Compound  Space group  Case  measured  Functional  Remark  Result
BaCo2As2(101)  I4/mmm, No. 139  7.4 Å film  -  PW91  doubtful: it includes the strain energy of another functional's geometry  surface energy σ 0.96 J/m^2
calcite-type CdCO3  -  -  formation enthalpy = -750.6 kJ/mol  DFT (PBE)  -  E_f -1.38 eV per atom
Sr2OS  R-3m  (11-20) surface, 4.0 Å film  -  DFT (PBEsol)  -  E_vac − E_VBM 4.31 eV
Li2Mg4CoAu(11-20)  R-3m, No. 166  11.3 Å film  -  DFT (PBEsol)  -  density of states within about 0.2 eV of the Fermi energy 0.562 states/eV per atom
HfSiSe  P4/nmm  under -1% of biaxial strain in the (001) plane  -  DFT-LDA  -  theoretical HOMO-LUMO energy gap ΔE_HL 0.000 eV
HgZnSeTe  R3m, No. 160  neutral Te-on-Se antisite, 28-atom cell, from the pure elements  -  PET-OMat-S (machine-learned potential)  -  E_f 0.28 eV
Ga2AlAs3(100)  Imm2, No. 44  4.0 Å film  -  r2SCAN meta-GGA  -  conduction band minimum below the vacuum level 3.59 eV
W3Ge2Si4  C2/m  -  -  DFT (PBEsol)  -  Voigt–Reuss–Hill shear modulus 181.9 GPa; VRH-averaged elastic modulus E 427.2 GPa; Poisson's ratio from the Hill-averaged bulk and shear moduli 0.174; longitudinal sound speed in the polycrystalline material 6.549 km s⁻¹; transverse elastic wave velocity in the polycrystal 4.115 km s⁻¹; Debye temperature from elastic constants 561.0 K
Bi3Te2Se  P3m1, No. 156  -  -  PBE+D3  -  B_0 35 GPa
BiSbTe2Se  R3m, No. 160  free-standing 2D crystal, 3 layers  -  PBE+D3(BJ)  -  cleaving energy 0.51 J/m^2
Ni3S2(10-11)  R32, No. 155  12.0 Å film  -  DFT (PBEsol)  -  average nearest-neighbour interatomic distance 2.198 Å; slab thickness d between the centres of the outermost atoms 10.08 Å; shortest interatomic distance d_min 2.168 Å
hexagonal FeTe  P63/mmc  -  FeTe (P4/nmm): ordered moment = 2 μB (for Fe, approximate value, slight excess Fe, neutron diffraction)  rVV10  -  density of states within about 0.4 eV of the Fermi energy 0.900 states/eV per atom; degree of spin polarisation around E_F -17.20 %; maximum atom-resolved spin moment 1.548 Bohr magnetons
Cs2Os4O11N  P1, No. 1  close pair  -  r²SCAN+SOC  -  density of states within about 0.4 eV of the Fermi energy 0.481 states/eV per atom
WMoTe4  P-6m2, No. 187  neutral W vacancy, 24-atom cell  -  DFT (PBEsol)  -  theoretical HOMO-LUMO energy gap ΔE_HL 0.000 eV
Cd4ZnTe5  R3m, No. 160  -  -  DFT (PBEsol)  -  m_h* (harmonic average over directions) 0.146 mₑ
GaAlN2  Pmn21  (100) surface, 4.8 Å film  -  HSE06@PBE  -  theoretical E_g 2.74 eV
InGaNSb(11-20)  P3m1, No. 156  7.8 Å film  -  r2SCAN meta-GGA  -  conduction band minimum below the vacuum level 4.42 eV
rock-salt NiO(110)  -  8.6 Å film  -  rev-vdW-DF2  doubtful  density of states within about 0.2 eV of the Fermi energy 0.744 states/eV per atom
PbSn3O4  Amm2, No. 38  -  -  HSEsol  -  theoretical E_g 0.62 eV
Si2GeN4  P1, No. 1  -  -  DFT-LDA  -  average volume per atom 10.9 Å3/atom
ZrMoN2(11-20)  P-6m2, No. 187  4.5 Å film  -  DFT (PBE)  -  vacuum work function 3.48 eV
ScSbSeTe2  R3m  Bi substituting for Te (next to 3 Sc), 1 in 14  -  PBE+D3(BJ)  -  ΔE_sub 1.80 eV
Ni3Sn2Sb2  C2/m, No. 12  -  -  r2SCAN meta-GGA  -  theoretical E_g 0.00 eV
PtPBr  P3m1, No. 156  -  -  DFT-LDA  doubtful: the gap is so narrow that the bands may be crossed or inverted  theoretical lowest direct bandgap 1.078 eV